Calculated properties

Formula; Space group; Method; Remark; Mixing enthalpy with respect to P4/mmm CaGa₂Sn and P4/mmm CaGa₂Ge [meV atom⁻¹]
Ca4Ga8SnGe3; I4/mmm; GGA-PBEsol; doubtful: the cell and its end members may not have kept one structure; 3.023